First-principles data

[HSE06] AgW7Se16 in No. 8: theoretical band gap = 0.0 eV
[r2SCAN] Sc6TeO12 in No. 148: net moment = 0.0 μB per atom
[HSE06] ScWN3 in No. 161: theoretical least direct gap = 2.51 eV
[HSE06] PbAl2S4 in No. 66: theoretical least direct gap = 3.48 eV, theoretical band gap with spin-orbit coupling = 2.88 eV
[r²SCAN+rVV10] Nb5Al3 in No. 140: theoretical band gap = 0.0 eV
[r2SCAN] ordered Mg0.5Hg0.5Te in No. 160: density = 5.76 g/cm³, energy above competing phases = 11 meV/atom, cohesive energy = 2.30 eV/atom
[r2SCAN] LuAuO2 in No. 166: volume = 16 Å³ per atom
[HSE06] Ba16Hf3Ti12SiO48 in R3m, no spin: energy of formation = -3.2 eV per atom
[r2SCAN] Mn3Fe in No. 123: shear modulus = 78 GPa, Young's modulus = 189 GPa
[PBEsol] BaAg2Ge2 in No. 139: shear modulus = 36 GPa, Young's modulus = 93 GPa
[r2SCAN] LiCa7Sn4Se16 in No. 12: energy of formation = -1.3 eV per atom
[r2SCAN] ReAl6 in No. 63: energy of formation = -0.2 eV per atom
[HSE06] LiLa2TaO6 in No. 14: theoretical least direct gap = 5.64 eV
[r²SCAN+rVV10] Cu2MgGeTe4 in No. 121, (101) face: surface energy = 0.5 J/m²
[HSE06] CaNb2O6 in No. 60: theoretical least direct gap = 5.35 eV, theoretical band gap with spin-orbit coupling = 5.29 eV
[r2SCAN] ordered Ba0.875Sr0.125Zn2O3 in No. 69, (111) face: surface energy = 0.9 J/m²